Computed values

## amorphous phase of In-Ga-Zn-O with 4:1:1 cation stoichiometry, metal with a share of the trapped electrons at an O vacancy (charge 0)
HSE06 ΔSCF on r²SCAN geometries results
remark: not checked against measurements; a learned potential made the glass; some sites may ionize in a larger cell; some sites aren't minima in HSE06; some sites include a lasting rearrangement of the glass
In 3d ⟨ΔEb⟩ over the 7 sites with bonds to 5 O (zero at the mean In binding energy of the film without defects): -0.26 eV

## amorphous In-Zn-O with In:Zn = 2:1, In atom (neighbours O at 2.07, 2.10, 2.12, 2.20, 2.21 and 2.44 Å; nearest metal Zn at 3.08 Å), quenched structure 3, no defects
r²SCAN ΔSCF results
remark: not checked against measurements; a learned potential made the glass
In 3d core-level binding energy shift relative to the In average in the defect-free film: -0.41 eV

## amorphous In-Ga-O with In:Ga = 1:2, In atom (neighbours O at 2.08, 2.10, 2.14, 2.14 and 2.45 Å; nearest metal Ga at 2.99 Å; 2.11 Å from the defect) at an O vacancy (charge +2; the missing O was bonded to 2 In and 1 Ga; nearest metals In at 2.1 Å, Ga at 2.2 Å, In at 2.5 Å, In at 2.9 Å and In at 3.1 Å)
LAK ΔSCF on r²SCAN geometries results
remark: not checked against measurements; a learned potential made the glass; includes a lasting rearrangement of the glass; without the cell's charged background, about 0.2 eV higher per unit of positive charge
In 3d core-level binding energy shift relative to the In average in the defect-free film: 0.60 eV

## amorphous In-Ga-O with In:Ga = 2:1, random atom, defectless
r²SCAN ΔSCF results
remark: not checked against measurements; a learned potential made the glass
site-averaged In 3d CLS (16 sites, site BE minus mean In BE in the defect-free film): -0.07 eV
Eb(In 3d, lowest of 16 sites) − Eb(In 3d, defect-free film mean): -0.43 eV
In 3d chemical shift with respect to the average In 3d binding energy in the defect-free film, highest of 16 sites: 0.59 eV
1σ scatter in ΔEB(In 3d) over 16 sites: 0.28 eV
In 3d ⟨ΔEb⟩ over the 7 sites with bonds to 5 O (zero at the mean In binding energy of the film without defects): 0.12 eV
In 3d ⟨ΔEb⟩ over the 9 sites with bonds to 6 O (zero at the mean In binding energy of the film without defects): -0.22 eV

## amorphous In-Ga-Zn oxide (In:Ga:Zn = 1:4:1), In atom (with a share of the trapped electrons; neighbours O at 2.14, 2.23, 2.35 and 2.62 Å; nearest metal Zn at 2.90 Å; 4.02 Å from the defect) at interstitial H (charge -1; as a hydroxyl; nearest metals Zn at 2.4 Å, Ga at 2.5 Å, In at 2.6 Å, Zn at 2.7 Å and Zn at 2.7 Å)
HSE06 ΔSCF on r²SCAN geometries results
remark: not checked against measurements; a learned potential made the glass; it may ionize in a larger cell; metals trap two of the electrons, and in HSE06 such forms are almost never as stable as charge +1; without the cell's charged background, about 0.2 eV higher per unit of positive charge
In 3d core-level binding energy shift relative to the In average in the defect-free film: -0.93 eV

## amorphous In-Ga-O with In:Ga = 3:1, In atom (with a share of the trapped electrons; neighbours O at 2.14, 2.16, 2.33 and 2.48 Å; nearest metal In at 2.90 Å; 4.56 Å from the defect) at interstitial H (charge -1; as a hydroxyl; nearest metals Ga at 2.4 Å, In at 2.4 Å, In at 2.5 Å, In at 2.7 Å and In at 3.5 Å)
LAK ΔSCF on r²SCAN geometries results
remark: not checked against measurements; a learned potential made the glass; metals trap two of the electrons, and in HSE06 such forms are almost never as stable as charge +1; includes a lasting rearrangement of the glass; without the cell's charged background, about 0.2 eV higher per unit of positive charge
In 3d core-level binding energy shift relative to the In average in the defect-free film: -0.12 eV

## amorphous phase of In-Ga-Zn-O with 3:1:1 cation stoichiometry, In atom (with a share of the trapped electrons; neighbours O at 2.08, 2.26 and 2.45 Å; H at 2.03 Å; nearest metal Ga at 2.71 Å; 1.5 Å from the defect) at an O vacancy with one H 2.7 Å away (charge -1; as H on metal; the missing O was bonded to 2 In and 1 Ga; the metals nearest to the vacant site are In at 1.5 Å, Ga at 1.7 Å, In at 2.9 Å, Zn at 3.2 Å and In at 3.3 Å)
r²SCAN ΔSCF results
remark: not checked against measurements; a learned potential made the glass; metals trap two of the electrons, and in HSE06 such forms are almost never as stable as charge +1; includes a lasting rearrangement of the glass; without the cell's charged background, about 0.2 eV higher per unit of positive charge
In 3d core-level binding energy shift relative to the In average in the defect-free film: -0.07 eV

## amorphous In-Zn-O with In:Zn = 5:1, In atom (with a share of the trapped electrons; neighbours O at 2.06, 2.13, 2.16 and 2.21 Å; nearest metal In at 3.02 Å; 2.19 Å from the defect) at an O vacancy (charge 0; the missing O was bonded to 3 In; nearest metals In at 1.8 Å, In at 1.9 Å, In at 2.2 Å, Zn at 3.4 Å and Zn at 3.5 Å)
LAK ΔSCF on r²SCAN geometries results
remark: not checked against measurements; a learned potential made the glass; it may ionize in a larger cell; includes a lasting rearrangement of the glass
In 3d core-level binding energy shift relative to the In average in the defect-free film: 0.21 eV